DFT results

crystal; symmetry; case; theory; surface energy [J/m²]
lithium germanide LiGe; R-3m; (0001)-oriented surface; r2SCAN; 0.35
(001)-oriented intermetallic Y₆Fe₃Ni surface; Amm2; -; r2SCAN; 1.18
manganese aluminum carbide Mn₂AlC; P6₃/mmc; (10-11)-oriented surface; PBEsol; 2.14
(211)-oriented Cs₄N₆Pt surface; I-42d; -; r2SCAN+rVV10; 0.27
(221)-oriented intermetallic ZrIr₂Pt surface; P4/mmm; -; r2SCAN; 2.72
manganese iridium germanide Mn₄Ir₃Ge; Pmmm; (010)-oriented surface; r2SCAN; 2.08
(010)-oriented LiO₃Sb surface; Pnna; -; r2SCAN; 1.32
rubidium sodium phosphide RbNa₂P; Fm-3m; (331)-oriented surface; r2SCAN; 0.27
iron telluride FeTe₂; C2/m; (001)-oriented surface; r2SCAN+rVV10; 0.25
(111)-oriented Cu2Sb-type AlGeMn surface; P4/nmm; -; r2SCAN; 1.20
magnesium iron nickel arsenide Mg₂Fe₆Ni₆As₇; P-6; (11-21)-oriented surface; r2SCAN; 0.97
(10-16)-oriented intermetallic YPd₄Ga₃ surface; P6₃/mmc; -; r2SCAN; 1.19
chromium telluride Cr₂Te₃; P-31c; (2-1-11)-oriented surface; r2SCAN; 0.57
manganese iron gallium nitride Mn₂Fe₅GaN₈; I4/mmm; (110)-oriented surface; r2SCAN; 0.91
(0001)-oriented rhombohedral Al₄C₃ surface; R-3m; -; r2SCAN+rVV10; 1.40
MnScZrS4; Imma; (110) surface; r2SCAN; 0.63